Computed values

Compound	Symmetry	Theory	ΔH$_{f}$ [eV/atom]	expt.
HfMgNiZn	F$\bar{4}$3m	r²SCAN	-0.2	-
FrMnMo$_{2}$O$_{8}$	C2/m	r²SCAN+U	-2.0	-
PdPrSb	P6$_{3}$/mmc	r²SCAN	-1.2	-
CoSbSc	P$\bar{6}$2m	r²SCAN	-0.6	-
K$_{4}$ScSe$_{8}$Tm$_{3}$	R$\bar{3}$m	r²SCAN+rVV10	-2.0	-
AsCNa$_{3}$NiO$_{7}$	P2$_{1}$/m	r²SCAN+U	-1.8	-
Br$_{6}$GeNa$_{2}$Sn	R3	r²SCAN+rVV10	-1.1	-
K2U(BO3)2	R-3m	r²SCAN+U	-2.8	-
Cu$_{2}$MnSSnTe$_{3}$	Cm	r²SCAN+rVV10	-0.3	-
NaMnCl4	C2/c	r²SCAN+U+rVV10	-1.5	-
lead manganite (PbMnO$_{3}$)	Pm$\bar{3}$m	r²SCAN+U	-1.6	-
AsMnRh$_{2}$	Immm	r²SCAN	-0.4	-
CuSe$_{4}$Ti$_{2}$	C2/m	r²SCAN	-1.1	-
Zr3Cu8	Pnma	r²SCAN	-0.2	-
Ac$_{2}$BaO$_{5}$Pt	P4/mbm	r²SCAN	-2.8	-
In$_{3}$Sc$_{12}$Sn	P4/mmm	r²SCAN	-0.4	-
AuPd$_{3}$Sn$_{6}$	R$\bar{3}$m	r²SCAN	-0.3	-
In$_{3}$Mg$_{7}$	C2/m	r²SCAN	-0.1	-
BaH$_{4}$O$_{8}$P$_{2}$	Pccn	r²SCAN	-2.1	BaH4O8P2 (phase not stated): formation enthalpy = -2.168 eV/atom (298.15 K)
Cu10Si3	P63/m	r²SCAN	0.0	-
Al$_{3}$Cu$_{13}$	Amm2	r²SCAN	-0.1	-
F$_{5}$O$_{7}$V$_{6}$	P1	r²SCAN+U	-2.8	-
Ge$_{3}$In$_{2}$Sr$_{2}$	C2/m	r²SCAN	-0.5	-
Co$_{5}$Nb$_{4}$Sb$_{5}$	I$\bar{4}$	r²SCAN	-0.4	-